Simulation summary

Ag3Al (Pmm2) by DFT (r2SCAN) => Drude plasma energy ħω_p averaged over directions 7.506 eV, ρ × λ (directional average) 10.62 10⁻¹⁶ Ω m²
WMo5 (#12) by DFT (PBEsol) => Drude plasma energy ħω_p averaged over directions 8.256 eV, ρ × λ (directional average) 6.463 10⁻¹⁶ Ω m²
LaTaAs (#129) by DFT (r2SCAN) => Drude plasma energy ħω_p averaged over directions 3.906 eV, unscreened plasma energy in the basal plane 4.357 eV, free-carrier plasma energy in the c direction 2.792 eV, ρ × λ (directional average) 13.91 10⁻¹⁶ Ω m², basal-plane resistivity scaling figure of merit (ρ_0λ) 11.01 10⁻¹⁶ Ω m², (ρλ)_c 29.42 10⁻¹⁶ Ω m²
HfZr3O (#221) by DFT (PBEsol) => Drude plasma energy ħω_p averaged over directions 4.751 eV, ρ × λ (directional average) 10.57 10⁻¹⁶ Ω m², Hill-averaged Poisson ratio 0.281, longitudinal wave speed c_L in a polycrystal 5.241 km s⁻¹, transverse acoustic velocity v_T in polycrystalline form 2.894 km s⁻¹, Debye temperature Θ_D from the average sound velocity 366.0 K
VWCN (#156), +1.6% uniaxial strain along [11-20], other dimensions held by DFT (PBEsol) (remark: doubtful: the differences between the cells may be largely numerical noise or rounding) => Drude plasma energy ħω_p averaged over directions 2.105 eV, ρ × λ (directional average) 33.26 10⁻¹⁶ Ω m²
PtCuIn4 (I422) by DFT (r2SCAN) => Drude plasma energy ħω_p averaged over directions 6.955 eV, unscreened plasma energy in the basal plane 7.047 eV, free-carrier plasma energy in the c direction 6.768 eV, ρ × λ (directional average) 10.48 10⁻¹⁶ Ω m², basal-plane resistivity scaling figure of merit (ρ_0λ) 10.58 10⁻¹⁶ Ω m², (ρλ)_c 10.27 10⁻¹⁶ Ω m²
Mg2Hf3Cu (#123) by DFT (PBEsol) => Drude plasma energy ħω_p averaged over directions 4.516 eV, unscreened plasma energy in the basal plane 5.317 eV, free-carrier plasma energy in the c direction 2.155 eV, ρ × λ (directional average) 10.12 10⁻¹⁶ Ω m², basal-plane resistivity scaling figure of merit (ρ_0λ) 7.304 10⁻¹⁶ Ω m², (ρλ)_c 44.40 10⁻¹⁶ Ω m²
ScGa3Al2 (#164), on the lattice of YGa3Al2 by DFT (r2SCAN) (remark: doubtful) => Drude plasma energy ħω_p averaged over directions 4.566 eV, unscreened plasma energy in the basal plane 5.012 eV, ρ × λ (directional average) 22.43 10⁻¹⁶ Ω m², (ρλ)_c 30.99 10⁻¹⁶ Ω m²
TiPdSi (P-6m2), on the lattice of ScPdSi by DFT (PBEsol) (remark: doubtful: this method may have relaxed the cell to another structure than the given one) => Drude plasma energy ħω_p averaged over directions 3.469 eV, unscreened plasma energy in the basal plane 2.861 eV, free-carrier plasma energy in the c direction 4.441 eV, ρ × λ (directional average) 15.14 10⁻¹⁶ Ω m², basal-plane resistivity scaling figure of merit (ρ_0λ) 20.79 10⁻¹⁶ Ω m², (ρλ)_c 9.803 10⁻¹⁶ Ω m²
BaCuSn (P4/nmm), on the lattice of CaCuSn by DFT (PBEsol) => Drude plasma energy ħω_p averaged over directions 3.541 eV, unscreened plasma energy in the basal plane 4.115 eV, free-carrier plasma energy in the c direction 1.934 eV, ρ × λ (directional average) 18.52 10⁻¹⁶ Ω m², basal-plane resistivity scaling figure of merit (ρ_0λ) 14.07 10⁻¹⁶ Ω m², (ρλ)_c 50.48 10⁻¹⁶ Ω m²
TaAgCo2 (P4/mmm) by DFT (PBEsol) (remark: doubtful: two programs disagree under PBEsol) => Drude plasma energy ħω_p averaged over directions 2.202 eV, unscreened plasma energy in the basal plane 2.061 eV
MgY3N (#221) by DFT (r2SCAN) => Drude plasma energy ħω_p averaged over directions 1.745 eV, ρ × λ (directional average) 38.31 10⁻¹⁶ Ω m², Hill-averaged Poisson ratio 0.222, longitudinal wave speed c_L in a polycrystal 5.737 km s⁻¹, transverse acoustic velocity v_T in polycrystalline form 3.428 km s⁻¹, Debye temperature Θ_D from the average sound velocity 395.8 K
TaMoW2 (#225) by DFT (PBEsol) => Drude plasma energy ħω_p averaged over directions 7.277 eV, ρ × λ (directional average) 8.486 10⁻¹⁶ Ω m², Hill-averaged Poisson ratio 0.313, longitudinal wave speed c_L in a polycrystal 5.160 km s⁻¹, transverse acoustic velocity v_T in polycrystalline form 2.692 km s⁻¹, Debye temperature Θ_D from the average sound velocity 355.9 K
Ga3Sn (#221) by DFT (r2SCAN) => Drude plasma energy ħω_p averaged over directions 11.71 eV, ρ × λ (directional average) 5.859 10⁻¹⁶ Ω m²
MgLaRhSi2 (#119) by DFT (PBEsol) (remark: doubtful) => Drude plasma energy ħω_p averaged over directions 3.336 eV, unscreened plasma energy in the basal plane 3.272 eV
ZrRh2Ga (I4/mmm) by DFT (r2SCAN) (remark: doubtful) => Drude plasma energy ħω_p averaged over directions 4.787 eV, unscreened plasma energy in the basal plane 1.785 eV, basal-plane resistivity scaling figure of merit (ρ_0λ) 97.29 10⁻¹⁶ Ω m²
Sr2CaCu (P4mm), on the lattice of Sr2CaAu by DFT (r2SCAN) => Drude plasma energy ħω_p averaged over directions 3.447 eV, unscreened plasma energy in the basal plane 3.225 eV, free-carrier plasma energy in the c direction 3.854 eV, ρ × λ (directional average) 21.96 10⁻¹⁶ Ω m², basal-plane resistivity scaling figure of merit (ρ_0λ) 23.33 10⁻¹⁶ Ω m², (ρλ)_c 19.65 10⁻¹⁶ Ω m²
CuSbSn (#129) by DFT (r2SCAN) => Drude plasma energy ħω_p averaged over directions 6.048 eV, unscreened plasma energy in the basal plane 6.360 eV, free-carrier plasma energy in the c direction 5.369 eV, ρ × λ (directional average) 13.88 10⁻¹⁶ Ω m², basal-plane resistivity scaling figure of merit (ρ_0λ) 12.85 10⁻¹⁶ Ω m², (ρλ)_c 16.56 10⁻¹⁶ Ω m²
ScZrW4 (#216) by DFT (PBEsol) => Drude plasma energy ħω_p averaged over directions 4.156 eV, ρ × λ (directional average) 14.77 10⁻¹⁶ Ω m², Hill-averaged Poisson ratio 0.327, longitudinal wave speed c_L in a polycrystal 4.911 km s⁻¹, transverse acoustic velocity v_T in polycrystalline form 2.490 km s⁻¹, Debye temperature Θ_D from the average sound velocity 316.8 K
NbZr3Ga2 (#42) by DFT (r2SCAN) => Drude plasma energy ħω_p averaged over directions 3.515 eV, ρ × λ (directional average) 14.65 10⁻¹⁶ Ω m²
ZnSn2 (Fm-3m) by DFT (r2SCAN) => Drude plasma energy ħω_p averaged over directions 7.343 eV, ρ × λ (directional average) 11.15 10⁻¹⁶ Ω m²
AuPd2Zn (P4/mmm) by DFT (r2SCAN) => Drude plasma energy ħω_p averaged over directions 6.098 eV, unscreened plasma energy in the basal plane 5.637 eV, free-carrier plasma energy in the c direction 6.927 eV, (ρλ)_c 9.826 10⁻¹⁶ Ω m²
MoNbV4 (F-43m) by DFT (r2SCAN) => Drude plasma energy ħω_p averaged over directions 3.289 eV, ρ × λ (directional average) 22.60 10⁻¹⁶ Ω m²
In3NAsSb (#156), +1% uniaxial strain along [1-100] by DFT (PBEsol) (remark: doubtful) => Drude plasma energy ħω_p averaged over directions 2.085 eV, ρ × λ (directional average) 64.80 10⁻¹⁶ Ω m²
BaZrAg (#129) by DFT (PBEsol) => Drude plasma energy ħω_p averaged over directions 2.566 eV, unscreened plasma energy in the basal plane 2.961 eV, ρ × λ (directional average) 19.45 10⁻¹⁶ Ω m², basal-plane resistivity scaling figure of merit (ρ_0λ) 15.38 10⁻¹⁶ Ω m², (ρλ)_c 41.43 10⁻¹⁶ Ω m²
TiAl2 (#63), on the lattice of MoAl2 by DFT (PBEsol) (remark: doubtful) => Drude plasma energy ħω_p averaged over directions 3.940 eV, ρ × λ (directional average) 13.34 10⁻¹⁶ Ω m²
TiZr4 (#166) by DFT (PBEsol) => Drude plasma energy ħω_p averaged over directions 5.201 eV, unscreened plasma energy in the basal plane 5.404 eV, free-carrier plasma energy in the c direction 4.770 eV, ρ × λ (directional average) 6.725 10⁻¹⁶ Ω m², basal-plane resistivity scaling figure of merit (ρ_0λ) 6.173 10⁻¹⁶ Ω m², (ρλ)_c 8.191 10⁻¹⁶ Ω m²
La2Al3Ga (#25) by DFT (r2SCAN) => Drude plasma energy ħω_p averaged over directions 3.650 eV, ρ × λ (directional average) 18.96 10⁻¹⁶ Ω m²
HfCuCd (P4/nmm) by DFT (PBEsol) => Drude plasma energy ħω_p averaged over directions 3.831 eV, unscreened plasma energy in the basal plane 4.049 eV, free-carrier plasma energy in the c direction 3.353 eV, ρ × λ (directional average) 12.67 10⁻¹⁶ Ω m², basal-plane resistivity scaling figure of merit (ρ_0λ) 11.31 10⁻¹⁶ Ω m², (ρλ)_c 16.68 10⁻¹⁶ Ω m²
Rb2SrIn (#123) by DFT (r2SCAN) => Drude plasma energy ħω_p averaged over directions 3.729 eV, unscreened plasma energy in the basal plane 3.984 eV, free-carrier plasma energy in the c direction 3.158 eV, ρ × λ (directional average) 18.78 10⁻¹⁶ Ω m², basal-plane resistivity scaling figure of merit (ρ_0λ) 16.16 10⁻¹⁶ Ω m², (ρλ)_c 27.80 10⁻¹⁶ Ω m²
ZrAuGe2 (#123) by DFT (PBEsol) => Drude plasma energy ħω_p averaged over directions 6.038 eV, unscreened plasma energy in the basal plane 6.017 eV, free-carrier plasma energy in the c direction 6.078 eV, ρ × λ (directional average) 11.95 10⁻¹⁶ Ω m², basal-plane resistivity scaling figure of merit (ρ_0λ) 12.25 10⁻¹⁶ Ω m², (ρλ)_c 11.39 10⁻¹⁶ Ω m²
Ba2SrMg (#216) by DFT (r2SCAN) => Drude plasma energy ħω_p averaged over directions 1.857 eV, ρ × λ (directional average) 49.68 10⁻¹⁶ Ω m²